DFT results

With r2SCAN with semicore states, we obtain for an O atom (bonded to 1 In, 1 Ga and 1 Zn at 1.91 to 2.01 Å) in amorphous InGaZnO4 (defect-free, quenched sample 2) (remark: such values missed their lab check; a learned potential made the glass) an electric quadrupole coupling constant C_Q of the O-17 nucleus of 4.62 MHz.